formula  space group  system  method  remark  principal ⁹¹Zr hyperfine value (smallest in size) [MHz]  principal ⁹¹Zr hyperfine value (middle in size) [MHz]  principal ⁹¹Zr hyperfine value (largest in size) [MHz]
monoclinic zirconium dioxide  -  Al-for-Zr substitution, charge 0, spin 1/2, about C1 symmetry, nucleus: Zr with 7 O at 2.05 to 2.32 Å, 2.32 Å from the atom with the most spin  DFT-HSE06  a lower, rearranged state exists; the isotropic part is numerically unsure by about 3 MHz; the isotropic part lacks core polarization  7.82  8.31  9.76
ordered Hf0.5Zr0.5O2  Pc, #7  hafnium–oxygen divacancy, polar orthorhombic phase, Hf and Zr in alternate (001) planes, charge -3, spin 1/2, on the O site with 2 Hf and 1 Zr at a mean 2.11 Å, about C1 symmetry, nucleus: Zr with 7 O at 2.04 to 2.28 Å, 3.55 Å from the atom with the most spin  DFT-HSE06  hardly checked against measurements for such a metal; much of the isotropic part may be the PAW potential's error; the isotropic part is numerically unsure by about 3 MHz; the orbital term is left out, and may be large; the isotropic part lacks core polarization  -15.0  -16.6  -17.9